DFT results

r²SCAN predicts that the Ge₇Se (101) surface [P2/m] has a surface energy of 0.8 J m-2. r²SCAN predicts that the potassium orthostannate (101) surface [P1̄] has a surface energy of 0.4 J m-2.